PET-OMat-S (machine-learned potential) predicts that ScInTe₂ (Cm) has a V/N of 31.4 Å^3/atom. N12 gives Cs₂SnCl₅I (I4mm) a V/N of 36.3 Å^3/atom.